DFT results

## amorphous oxide of In and Ga in the atomic ratio 1:2, O atom (bonded to 2 In and 1 Ga at 1.86 to 2.10 Å), quenched sample no. 3, free of defects
r2SCAN meta-GGA results
remark: such values missed their lab check; a learned potential made the glass
¹⁷O quadrupole coupling constant (C_Q): 6.11 MHz
quadrupole asymmetry parameter η: 0.66

## amorphous oxide of Ga and Zn in the atomic ratio 1:1, O atom (bonded to 2 Ga and 1 Zn at 1.82 to 1.93 Å), quenched sample no. 4, free of defects
r2SCAN meta-GGA results
remark: such values missed their lab check; a learned potential made the glass
¹⁷O quadrupole coupling constant (C_Q): 5.66 MHz
quadrupole asymmetry parameter η: 0.57

## amorphous oxide of Ga and Zn in the atomic ratio 1:5, O atom (bonded to 1 Ga and 2 Zn; 3.06 Å from the defect) at an O vacancy with one H 2.4 Å away (charge -1; as H on metal; the missing O was bonded to 4 Zn; the metals nearest to the vacant site are Zn at 1.6 Å, Zn at 1.6 Å, Zn at 1.8 Å, Zn at 2.3 Å and Zn at 3.2 Å)
HSE06 on r2SCAN geometries results
remark: such values missed their lab check; a learned potential made the glass; the structure isn't a minimum in HSE06; it may ionize in a larger cell; metals trap two of the electrons, and in HSE06 such forms are almost never as stable as charge +1
¹⁷O quadrupole coupling constant (C_Q): 4.93 MHz

## amorphous Ga-Zn oxide (Ga:Zn = 1:2), O atom (bonded to 1 Ga and 3 Zn; 2.65 Å from the defect) at an O vacancy (charge +2; the missing O was bonded to 1 Ga and 3 Zn; nearest metals Ga at 1.8 Å, Zn at 2.2 Å, Zn at 2.3 Å, Zn at 2.3 Å and Zn at 3.1 Å)
r2SCAN meta-GGA results
remark: such values missed their lab check; a learned potential made the glass
¹⁷O quadrupole coupling constant (C_Q): 2.89 MHz
quadrupole asymmetry parameter η: 0.51

## amorphous In-Ga oxide (In:Ga = 2:1), O atom (bonded to 2 In and 2 Ga; to 1 In and 2 Ga without the defect; 2.94 Å from the defect) at an O vacancy holding one H (charge +1; as H on metal; the missing O was bonded to 2 In and 2 Ga; nearest metals Ga at 1.8 Å, Ga at 2.6 Å, In at 2.7 Å, Ga at 3.5 Å and Ga at 3.5 Å)
LAK on r2SCAN geometries results
remark: such values missed their lab check; a learned potential made the glass; includes a lasting rearrangement of the glass
¹⁷O quadrupole coupling constant (C_Q): -1.99 MHz

## amorphous oxide of Ga and Zn in the atomic ratio 2:1, O atom (bonded to 1 Ga and 2 Zn; 3.48 Å from the defect) at an O vacancy holding one H (charge +1; as H on metal; the missing O was bonded to 2 Ga and 2 Zn; nearest metals Ga at 2.2 Å, Zn at 2.4 Å, Ga at 2.4 Å, Zn at 2.6 Å and Ga at 3.5 Å)
HSE06 on r2SCAN geometries results
remark: such values missed their lab check; a learned potential made the glass
¹⁷O quadrupole coupling constant (C_Q): 5.42 MHz

## amorphous oxide with a metal composition of In:Ga:Zn = 5:1:6, O atom (bonded to 3 In and 1 Zn; 3.22 Å from the defect) at an O vacancy (charge 0; the missing O was bonded to 1 In and 3 Zn; nearest metals In at 1.8 Å, Zn at 1.9 Å, Zn at 2.1 Å, Zn at 2.7 Å and Zn at 3.7 Å)
HSE06 on r2SCAN geometries results
remark: such values missed their lab check; a learned potential made the glass
¹⁷O quadrupole coupling constant (C_Q): 2.01 MHz

## amorphous oxide with a metal composition of In:Ga:Zn = 2:1:2, O atom (bonded to 3 In and 1 Ga; 3.29 Å from the defect) at interstitial H (charge +1; as a hydroxyl; nearest metals Zn at 2.5 Å, Ga at 2.5 Å, Zn at 2.5 Å, In at 2.7 Å and In at 2.7 Å)
HSE06 on r2SCAN geometries results
remark: such values missed their lab check; a learned potential made the glass; includes a lasting rearrangement of the glass
¹⁷O quadrupole coupling constant (C_Q): 2.10 MHz

## amorphous oxide of In and Ga in the atomic ratio 1:1, O atom (bonded to 3 In and 1 Ga; to 2 In and 1 Ga without the defect; 3.79 Å from the defect) at an O vacancy (charge 0; the missing O was bonded to 3 In and 1 Ga; nearest metals In at 1.6 Å, In at 2.0 Å, Ga at 2.4 Å, In at 2.4 Å and In at 3.7 Å)
HSE06 on r2SCAN geometries results
remark: such values missed their lab check; a learned potential made the glass
¹⁷O quadrupole coupling constant (C_Q): -2.85 MHz

## amorphous oxide of In and Zn in the atomic ratio 5:1, O atom (bonded to 4 In; 2.92 Å from the defect) at an O vacancy (charge +2; the missing O was bonded to 3 In; nearest metals In at 2.5 Å, In at 2.6 Å, In at 2.6 Å, In at 3.4 Å and In at 3.4 Å)
LAK on r2SCAN geometries results
remark: such values missed their lab check; a learned potential made the glass; the sign means little, as η is near 1
¹⁷O quadrupole coupling constant (C_Q): 3.55 MHz

## amorphous oxide with a metal composition of In:Ga:Zn = 2:1:3, O atom (bonded to 1 In, 1 Ga and 1 Zn at 1.93 to 2.13 Å), quenched sample no. 3, free of defects
r2SCAN meta-GGA results
remark: such values missed their lab check; a learned potential made the glass
¹⁷O quadrupole coupling constant (C_Q): -2.88 MHz
quadrupole asymmetry parameter η: 0.68

## amorphous oxide with a metal composition of In:Ga:Zn = 1:3:2, O atom (bonded to 3 Ga at 1.86 to 1.92 Å), quenched sample no. 6, free of defects
r2SCAN meta-GGA results
remark: such values missed their lab check; a learned potential made the glass
¹⁷O quadrupole coupling constant (C_Q): 4.71 MHz
quadrupole asymmetry parameter η: 0.26